Calculated properties

Li3S4Sb in No. 121 was studied in DFT-PBEsol, where its formation enthalpy equals -0.9 eV/atom.

Ga4NP2As in Pm was studied in hybrid DFT (HSE06), where its formation enthalpy equals -0.3 eV/atom.

SnGe4Se4Te in R3m was studied in DFT (r2SCAN) (remark: doubtful: it includes the strain energy of another functional's geometry), where its formation enthalpy equals -0.2 eV/atom.

Within DFT (r2SCAN), Heusler InMgNi2 in No. 225 is found to have a formation enthalpy of -0.2 eV/atom.

Within DFT-PBEsol, CdN4Zr3 in No. 139 is found to have a formation enthalpy of -1.3 eV/atom.

CaGa3 in No. 221 was studied in DFT (LDA), where its formation enthalpy equals -0.3 eV/atom.

Within WC, Al5GaN5P in No. 156 (remark: doubtful: it includes the strain energy of another functional's geometry) is found to have a formation enthalpy of -1.1 eV/atom.

Ba2I2O2Zn in No. 12 was studied in DFT-PBEsol, where its formation enthalpy equals -2.1 eV/atom.

Cu2MgSc in No. 225 was studied in hybrid DFT (HSE06), where its formation enthalpy equals -0.2 eV/atom.

stannite Cu2ZnGeS4 in I-42m was studied in vdW-DF-cx, where its formation enthalpy equals -0.5 eV/atom.

Mg2S4SeZn3 in No. 160 was studied in r2SCAN+SOC, where its formation enthalpy equals -1.2 eV/atom.

Within PBEsol+D3(BJ)+SOC, CsRbLiAlH6 in P3m1 (remark: doubtful: it includes the strain energy of another functional's geometry) is found to have a formation enthalpy of -0.4 eV/atom.